First-principles data

compound	theory	remark	density [g/cm³]	Young's modulus [GPa]	mean coordination of the cations	mean bond length [Å]	formation energy [eV/atom]
amorphous Ta54Zr26Ti20 oxide	r2SCAN+rVV10	a learned potential made the glass	6.587	105	5.90	2.007	-3.23